zinc-blende GeSi, Ta atom occupying a Si lattice site, ordered model, q = +1, Ta relaxed off-site, interstitial–vacancy-like geometry, without phonon–carrier scattering, n$_{def}$ = 1×10²⁰ cm⁻³
functional: PBEsol (partly with r2SCAN force constants) + T-matrix and Boltzmann transport
remark: the same calculation in r2SCAN missed its lab check on dopants that give free carriers; from a small supercell, whose images affect the defect strongly; the real, disordered material conducts heat much less well; the force constants are rough
drop in κ$_{lat}$ at room temperature: 78 %
increase in thermal resistivity at room temperature: 32 m K/kW

C [Fd-3m], interstitial Cr, neutral, 1e20 defects/cm³
functional: PBEsol (partly with r2SCAN force constants) + T-matrix and Boltzmann transport
remark: the same calculation in r2SCAN missed its lab check; from a small supercell, whose images affect the defect strongly; rough, as a distortion around the defect is nearly unstable
drop in κ$_{lat}$ at room temperature: 89 %
increase in thermal resistivity at room temperature: 3.5 m K/kW

4H-silicon carbide [P6$_{3}$mc], F atom occupying a C lattice site, 4H, C(h) site, q = -1, F off-center, no phonon–carrier scattering, defect density 1e20 cm⁻³, orientational average
functional: PBEsol (partly with r2SCAN force constants) + T-matrix and Boltzmann transport
remark: the same calculation in r2SCAN missed its lab check on dopants that give free carriers; the defect's scattering is probably a little low; from a small supercell, whose images affect the defect strongly
drop in κ$_{lat}$ at room temperature: 66 %
increase in thermal resistivity at room temperature: 4.5 m K/kW

wurtzite ZnO [P63mc], La on Zn's site, charge +1, no free-carrier scattering, 1e20 defects/cm³, averaged over directions
functional: r2SCAN + T-matrix and Boltzmann transport
remark: this method missed its lab check on dopants that give free carriers; the defect's scattering is probably a little low
drop in κ$_{lat}$ at room temperature: 46 %
increase in thermal resistivity at room temperature: 18 m K/kW

alpha-alumina [R-3c], Fe interstitial, charge state +2, free-carrier scattering neglected, defect concentration 1 × 10²⁰ cm⁻³, directionally averaged
functional: PBEsol (partly with r2SCAN force constants) + T-matrix and Boltzmann transport
remark: the same calculation in r2SCAN missed its lab check on dopants that give free carriers; the defect's scattering is probably a little low
drop in κ$_{lat}$ at room temperature: 21 %
increase in thermal resistivity at room temperature: 7.3 m K/kW

gallium nitride (GaN), Br atom occupying a N lattice site, charge state +2, free-carrier scattering neglected, defect concentration 1 × 10²⁰ cm⁻³, directionally averaged
functional: HSE06 (partly with r2SCAN force constants) + T-matrix and Boltzmann transport
remark: the same calculation in r2SCAN missed its lab check on dopants that give free carriers; the defect's scattering is probably a little low
drop in κ$_{lat}$ at room temperature: 58 %
increase in thermal resistivity at room temperature: 5.8 m K/kW

ZnInGaO4 [R3m], Cr on Zn's site, ordered model, charge +2, 2 unpaired electrons, no free-carrier scattering, 1e20 defects/cm³, averaged over directions
functional: r2SCAN + T-matrix and Boltzmann transport
remark: this method missed its lab check on dopants that give free carriers; the defect's scattering is probably a little low; leaves out scattering by the defect's spin or reorientation; the real, disordered material conducts heat much less well; probably a little high, from the phonon mesh
drop in κ$_{lat}$ at room temperature: 15 %
increase in thermal resistivity at room temperature: 7.2 m K/kW

diamond cubic Si [Fd-3m], Li on Si's site, charge -1, 2 unpaired electrons, no free-carrier scattering, 1e20 defects/cm³
functional: HSE06 (partly with r2SCAN force constants) + T-matrix and Boltzmann transport
remark: the same calculation in r2SCAN missed its lab check on dopants that give free carriers; leaves out scattering by the defect's spin or reorientation; rough, as its electronic state depends on the k-points; rough, as an atom is too loosely held to be harmonic
drop in κ$_{lat}$ at room temperature: 77 %
increase in thermal resistivity at room temperature: 19 m K/kW